First-principles data

## reaction Mo(N(CH3)2)(NH3)* → Mo(N(CH3)2)(NH2)* + H* on Mo/N-terminated β-Mo2N(001)
harmonic transition-state theory on rev-vdW-DF2 results
remark: this method missed its lab check on barriers
log10 of the rate constant of the forward reaction in s⁻¹ at 200 °C: 7.3
log10 of the rate constant of the forward reaction in s⁻¹ at 300 °C: 8.2
log10 of the rate constant of the forward reaction in s⁻¹ at 400 °C: 8.8
log10 of the reverse rate constant in s⁻¹ at 300 °C, per site at unit coverages: -1.9

## bare W(110), reaction Mo(PhEt)2 → C16H19Mo* + H* (by C-H scission; Mo(PhEt)2 = bis(ethylbenzene)molybdenum) at a full inhibitor layer of bis(dimethylamino)dimethylsilane (bound by SiMe2(NMe2)2 → SiC4H12N* + C2H6N*; 1.3 per nm²), less one molecule per cell,, 1.48 nm² cell
r²SCAN+rVV10 results
remark: not checked against measurements; crowded by its periodic images
activation energy from the adsorbed state: 0.53 eV

## an isolated pair of neutral P and Y atoms, lowest electronic state found, the interaction energy over the bare nuclei's repulsion
scalar-relativistic r²SCAN results
remark: not checked against measurements
screening function Φ(R = 1.1 Å): 0.00994
screening function Φ(R = 1.2 Å): 0.00699
screening function Φ(R = 1.3 Å): 0.00490
screening function Φ(R = 1.4 Å): 0.00343
screening function Φ(R = 1.5 Å): 0.00226
screening function Φ(R = 1.6 Å): 0.00140

## monoclinic gallium oxide, C_O, O site (CN = 3, incl. 2 Ga_tet), net charge +4, off-site C after relaxation, interstitial-vacancy-pair-like
DFT (PBEsol) results
d(C–O) for the nearest O atom among the neighbours of C and of its original site: 1.26 Å
interatomic distance from C to its 2nd nearest O among the neighbours of C and of its original site: 1.35 Å
d(C–Ga) for the nearest Ga atom among the neighbours of C and of its original site: 2.07 Å
interatomic distance from C to its 2nd nearest Ga among the neighbours of C and of its original site: 2.62 Å
d(C–Ga) for the 3rd closest Ga neighboring C or its starting site: 3.76 Å

## the 180° domain wall on (010) in polar orthorhombic (Pca21) HfO2, with the tetragonal pattern reversed and the polar layers in register, which is locally Pbca, strained across the polar axis by +1.5% along a and 0% along b
r²SCAN+rVV10 results
mean Hf bond length inside a domain: 2.151 Å
average hafnium bond length at the domain wall: 2.149 Å
average Hf bond length at the saddle point of domain-wall motion: 2.179 Å

## [Hf(C2H3O2)(OH)4(H2O)]⁻ in aqueous solution, octahedral, singlet, ligand bound by 1 carboxyl O; ligand, in any protonation state: acetate
ωB97M-V/SMD//B3LYP-D4 with no outer waters results
Hf–ligand Wiberg bond order (carboxyl O donor): 0.41
WBI_min(Hf–OH): 0.71
max Wiberg BO for Hf–hydroxo bonds: 0.80
WBI(Hf–OH₂): 0.28

## clean Co(0001) single-crystal surface, ordered monolayer of the amine C18H39N (R-NH2 → RNH2*, R = octadecyl), coverage 3.81 molecules nm⁻², 1 per surface cell
BEEF-vdW on rev-vdW-DF2 geometries results
remark: not checked against measurements; uncertain by about 0.2 μB
FM slab spin moment difference, coated minus uncoated: -0.2 μB per molecule

## amorphous In-Zn oxide (In:Zn = 1:2), In atom (bonded to 5 O; 3.75 Å from the defect) at interstitial H (charge -1; as a hydroxyl; nearest metals Zn at 2.3 Å, Zn at 2.6 Å, Zn at 2.6 Å, Zn at 2.6 Å and Zn at 2.7 Å)
DFT (r2SCAN) results
remark: not checked against measurements; a learned potential made the glass; it may ionize in a larger cell; metals trap two of the electrons, and in HSE06 such forms are almost never as stable as charge +1; without the cell's charged background, about 0.2 eV higher per unit of positive charge; with the core hole its sign may differ
In 1s binding energy shift in the initial-state approximation, relative to the In mean in the pristine film: 0.00 eV
change in the atom's initial-state In 1s binding energy on introducing the defect: -0.23 eV

## Hf (hafnium) in No. 194, H bound to a monovacancy, vacancies in thermal equilibrium, H2 partial pressure of 1 bar, neglecting compound formation
r²SCAN+rVV10 on rescaled r²SCAN geometries results
remark: not checked against measurements
log₁₀ solubility of H (H/host atomic ratio) at 100 °C: -26.2
log₁₀ solubility of H (H/host atomic ratio) at 400 °C: -15.7
log₁₀ solubility of H (H/host atomic ratio) at 800 °C: -10.9

## Si (silicon) in No. 227, carbon interstitial at the Lomer edge dislocation, Burgers vector 1/2⟨110⟩, line along ⟨110⟩, glide plane (001), core structure: 5/7 ring, one defect per 15.4 Å of line
HSE06 on r²SCAN geometries results
remark: the same calculation in r2SCAN missed its lab check; the crystal between the cell's cores is strongly sheared
E_b to the dislocation (q = 0, E_b > 0 attractive): 1.79 eV

## Si0.5Ge0.5(100)-(2×1), with one H on each dimer atom, Cl atom (in ClOS; bonded to S) of reacted SOCl2 (split into ClOS (on Si) and Cl (on Ge)), coverage 0.82 per nm²
r²SCAN on r²SCAN+rVV10 geometries results
remark: one random arrangement of the alloy; other products may be lower; less sure, as electrons probably drifted into a level that the hole pulls down
final-state partial charge on Cl from Bader analysis, including the charge of the core hole: 0.21 e
adsorbate's uptake of Bader electrons in response to core ionisation (overstates the charge transfer): 0.22

## bare, unpassivated (0001) surface of the α polymorph of Al2O3, S atom (bonded to H and C, and to Al of the surface) of intact adsorbed EtSH, coverage 0.73 × 10¹⁴ cm⁻²
PBEsol ΔSCF on r²SCAN+rVV10 geometries results
remark: not checked against measurements
S 2p3/2 binding energy shift vs. S bound to H and C in gaseous EtSH: 0.66 eV

## the Si adatom on Si/Ti-terminated FeB-type TiSi(101), ideal cut, lowest-energy termination
DFT (PBEsol) results
remark: not checked against measurements
effective formation energy at 300 °C relative to the stoichiometric bulk crystal: 0.28 eV

## ZnInGaO4 in R3m, vacancy on O's site, ordered model, (1 Zn + 3 In)-coordinated O site, neutral, 1e20 defects/cm³
r²SCAN + T-matrix and Boltzmann transport results
remark: this method missed its lab check; the real, disordered material conducts heat much less well; a lower structure may have been missed; this charge state may not be the stable one
lattice thermal conductivity perpendicular to the c axis at 300 K: 18.9 W/mK
phonon thermal conductivity parallel to the c-axis at T = 300 K: 14.1 W/mK

## an N vacancy near the interface of Si4O5N2 on Si(001), 3.7 Å into the amorphous Si4O5N2 from interface 2, at a site bonded to 3 Si, Fermi level at the VBM of Si, against N2 molecules
DFT (r2SCAN) results
remark: one site in one model; not checked against measurements
E_form(q = 0): 5.11 eV
E_form(q = -1): 5.77 eV

## Al–F bond cleavage in AlF2(H2O)3-F by HF in aqueous solution, 3 additional explicit water molecules, 1 M etchant, pathway in which the metal first binds the incoming group
DLPNO-CCSD(T)/CBS//B3LYP-D4 plus ωB97M-V/SMD solvation results
remark: this method missed its lab check; ωB97M-V's barriers on metals are below measured ones
Gibbs free energy of activation ΔG‡ at 25 °C for the greatest climb from the reactants or any previously reached minimum: 29.1 kJ/mol
log10 of the per-bond transition state theory rate in s⁻¹ at 25 °C in 1 M etchant: 7.7

## Al (aluminum) in No. 225, (111) cleavage through a layer of substitutional P on Al sites, Γ_P = 3.63 nm⁻² (1 per 4 primitive 2D cells), cell charge q = 0, cleaved between atomic planes spaced by 2.30 Å
PBEsol on rescaled r²SCAN geometries results
remark: not checked against measurements
change in the work of rigid separation from the pure host value, per phosphorus atom: -0.21 eV
maximum traction under rigid separation (estimated at the r2SCAN peak-traction opening): 11.4 GPa
relative change in maximum cleavage stress with respect to the pristine crystal, estimated at the separation where the r²SCAN traction peaks: -6.1 %

## Si-H-terminated α-cristobalite SiO2(101) (4.9 groups/nm²), reaction Si-H* + MoCl5 → Si-Cl* + MoHCl4, slab cell with a surface area of 1.63 nm²
HSE06-D3(BJ)//r²SCAN+rVV10 with a CCSD(T) cluster correction results
remark: not checked against measurements
final-state energy with products adsorbed, relative to reactants at infinite separation: -0.99 eV
reaction energy to the fully separated products, referenced to the separated reactants: -0.50 eV
energy of desorption of the volatile product: 0.49 eV

## amorphous Si36N22C28H54 (SiCN:H, [H] = 39 at.%), reaction Si-CH3 + HCl → Si-Cl + CH4 of one molecule with one Si-CH3 bond, attack on Si bonded to 1 N and 3 C, cleaving one 1.87 Å bond to C that carries 3 H and 1 Si, at 111°, 111° and 112° to that bond, site chosen for low TS energy
PBE0-D3(BJ) on r²SCAN+rVV10 geometries results
remark: not checked against measurements; the glass is a bond-switching model
energy of the unreacted molecule adjacent to the bond vs. the isolated molecule and guest-free glass: -0.27 eV

## the aqueous cleavage of the Si-N bond of Si(NHSiH3)3-NH2 (a cluster model of silicon nitride) by HF with H3PO4, 3 further explicit waters, etchant at 1 mol/L, its parts already together, associative path
LC-ωPBE-D3(BJ)/SMD//B3LYP-D4 results
remark: this method missed its lab check
ΔG_RC relative to isolated reactants (T = 25 °C): -16.2 kJ/mol
Gibbs free energy of the first transition state (Si-O bond formation) relative to the separated reactants at 25 °C: 4.0 kJ/mol
Gibbs free energy of the first intermediate (adduct) relative to the separated reactants at 25 °C: -17.2 kJ/mol
Gibbs free energy change from the isolated reactants to the second transition state (hydrogen transfer) at 25 °C: -14.8 kJ/mol
relative Gibbs energy of the adduct INT2 (25 °C, separated reactants as zero): -37.0 kJ/mol
G_rel of TS3 (forming Si···F bond, 2 H transfers, zero at separated reactants, 25 °C): 6.3 kJ/mol

## wurtzite gallium nitride, Pt_Ga, spin magnetic moments of 1 and 2 μB in charge states +2 and +1, respectively
DFT (r2SCAN) results
remark: from an extrapolated curve; such barriers missed their lab check, and real ones can be far lower
classical barrier for electron capture at charge state +2 (configuration-coordinate diagram): 2.38 eV

## the gas-phase dissociation GaMe3(AsH3) → GaMe3 + AsH3
r²SCAN-D4//ωB97X-D3(BJ) results
remark: not checked against measurements
BDE(0 K): 0.25 eV

## the reaction Ta(NH2)(HI)* → Ta(NH2)* + HI* on N-terminated ε-TaN(10-11)
RPBE//rev-vdW-DF2 results
reaction barrier measured from the adsorbed reactant: 0.25 eV

## gallium zinc oxide (amorphous, 1 Ga per 2 Zn), O atom (bonded to 1 Ga and 3 Zn at 1.87 to 2.09 Å), undefected host, quenched structure no. 2
DFT (r2SCAN) results
remark: such values missed their lab check; a learned potential made the glass
electric quadrupole coupling constant C_Q of the O-17 nucleus: -3.20 MHz
electric field gradient asymmetry parameter: 0.50